Calculated properties

crystal	case	functional	remark	result
amorphous Si3N4 with 4.3 NH2 and 4.3 NH per nm²	reaction PhCOOH → C7H5O2* + H* (PhCOOH = benzoic acid), 1.16 nm² cell, gas at 10 Pa	transition-state theory on HSE06-D3(BJ)//r2SCAN+rVV10	r2SCAN+rVV10 missed its lab check on sticking probabilities; its edge-sharing tetrahedra may be unusually reactive; no saddle was found; one patch of a glass that a learned potential made; the product can fall back, so it assumes a further step that takes 1 s; the slab has a lower form	log10(net TOF / s⁻¹) at 150 °C, without competing reactions 1.6; log10(net TOF / s⁻¹) at 250 °C, without competing reactions -1.5; log10(net TOF / s⁻¹) at 350 °C, without competing reactions -3.5; log10(net TOF / s⁻¹) at 450 °C, without competing reactions -5.0
SiOCH model surface of methylated a-SiO2 (2.8 Si-CH3/nm², 1.4 OH/nm²)	reaction [C7H5O2]* + Ru(EtCp)2 → EtCp* + [C7H5O2]Ru(EtCp) (Ru(EtCp)2 = bis(ethylcyclopentadienyl)ruthenium) at a full inhibitor layer of benzoic acid (bound by PhCOOH + OH* → C7H5O2* + H2O; 0.7 per nm²), 1.45 nm² cell, gas at 10 Pa	transition-state theory on optB88-vdW//r2SCAN+rVV10	not checked against measurements; a higher saddle may lie on the way; from a constrained structure, not a true saddle; one patch of a glass that a learned potential made; the slab may have a lower form; with estimated vibrations	log10(net TOF / s⁻¹) at 150 °C, without competing reactions -35.8; log10(net TOF / s⁻¹) at 250 °C, without competing reactions -29.2; log10(net TOF / s⁻¹) at 350 °C, without competing reactions -24.7